[r²SCAN+U] Ba₃V₂O₇ (barium vanadium oxide) in #139: density = 6.17 g/cm³, energy above competing phases = 52 meV/atom
[r²SCAN] NdCr₂Si₂C in #123: density = 6.03 g/cm³, energy above competing phases = 28 meV/atom, states at Fermi level = 0.43 per eV per atom
[r²SCAN] B1-MoN in Fm-3m, no spin: density = 9.04 g/cm³, cohesive energy = 5.29 eV/atom, states at Fermi level = 0.854 per eV per atom; vs observed: MoN (hexagonal): density = 9.2 g/cm³ (298 K)
[revTPSS] C15 YIr₂ in #227: density = 14.90 g/cm³, states at Fermi level = 0.54 per eV per atom